DFT results

1. scandium-doped wurtzite GaN (45.8% of cation sites), cell relaxed to zero stress, single Ga26Sc22N48 SQS, lowest-energy polarization inversion path found with no imposed uniformity, 48 f.u.: r2SCAN meta-GGA (remark: not checked against measurements) ferroelectric switching energy barrier 67.4 meV per formula unit
2. polar orthorhombic Hf0.5Zr0.5O2 (space group Pca2_1) with 3.12% of the cations replaced by Al and 1.56% of the anions replaced by F, cell relaxed to zero stress, single Zr16Hf15AlO63F SQS, lowest-energy polarization inversion path found with no imposed uniformity, 32 f.u.: r²SCAN+rVV10 (remark: not checked against measurements) ferroelectric switching energy barrier 46.4 meV per formula unit
3. wurtzite Al0.67Sc0.33N with Ge on 12.5% of the cation sites and compensating vacancies on 4.17% of the cation sites, stress-free, one quasi-random Al24Sc16Ge6N48 cell, lowest unconstrained path found for polarization reversal in 48 formula units: r²SCAN+rVV10 (remark: not checked against measurements) ferroelectric switching energy barrier 49.5 meV per formula unit
4. Ce-alloyed polar Pca2₁ HfO2 with Ce on 6.25% of cation sites, (001) thin film, in-plane biaxial strain -2%, one Hf30Ce2O64 quasirandom supercell, homogeneous ferroelectric switching along the Pbcm path in which O²⁻ penetrates the cation planes: r²SCAN+rVV10 (remark: not checked against measurements) ferroelectric switching energy barrier 140.1 meV per formula unit, ΔE between final and initial polarization states, E_final − E_initial, with dopants kept on their original sites -0.1 meV per formula unit, P_sp (half the switching charge along c) 68.5 μC/cm2
5. polar orthorhombic (Pca21) ZrO2 with In on 6.25% of the cation sites and Ta on 6.25% of the cation sites, stress-free, one quasi-random Zr28In2Ta2O64 cell, lowest unconstrained path found for polarization reversal in 32 formula units: r2SCAN meta-GGA (remark: not checked against measurements) ferroelectric switching energy barrier 36.8 meV per formula unit
6. wurtzite-structure Al0.75Sc0.25N with 12.5% cation-site occupancy by titanium and 4.17% charge-compensating metal-site vacancies, cell relaxed to zero stress, single Al28Sc12Ti6N48 SQS, lowest-energy polarization inversion path found with no imposed uniformity, 48 f.u.: DFT-LDA (remark: not checked against measurements; the saddle is unconfirmed) ferroelectric switching energy barrier 1.6 meV per formula unit
7. wurtzite-type AlN with magnesium substituted on 8.33% and hafnium on 8.33% of the cation sites, cell relaxed to zero stress, single Al40Mg4Hf4N48 SQS, lowest-energy polarization inversion path found with no imposed uniformity, 48 f.u.: DFT (PBEsol) (remark: not checked against measurements) ferroelectric switching energy barrier 81.0 meV per formula unit
8. HfO2:Sr (Pca2₁, 3.12% cation-site substitution, 1.56% of O sites vacant for charge balance), (111) film biaxially strained by 0%, one Hf31SrO63 SQS, P reversal in 32 f.u., lowest path found, path unconstrained: r2SCAN meta-GGA (remark: not checked against measurements) ferroelectric switching energy barrier 49.7 meV per formula unit